Computed values

Compound	Space group	Functional	Result
K$_8$Pd$_6$SiSe$_{12}$F$_6$	No. 166	HSE06	atomic volume 23.9 A^3/atom
Ta9Ir8AuGa2Ge7	Imm2	r2SCAN	net magnetic moment μ 0.00 μB per atom
GaB$_4$N$_5$	No. 143	r2SCAN	computed E$_{gap}$ 2.33 eV
NpWO$_6$	No. 7	r2SCAN+U	maximum magnetic moment on an individual atom 0.90 μ_B; magnetization 0.00 T; lowest energy among non-FM spin configurations, referenced to FM -8 meV per magnetic atom